Calculated properties

Within rev-vdW-DF2, Zn(C2H5)2 adsorbed on Ir(111) precovered with 3.1 acac per nm² (1.61 nm² cell, acac: acetylacetonate) (remark: it may split as it lands; the layer has a lower arrangement that the search missed; the search may have missed a lower arrangement of the layer) is found to have a Zn-C bond length within the adsorbate of 1.95 Å and a C-C bond length within the adsorbate of 1.54 Å.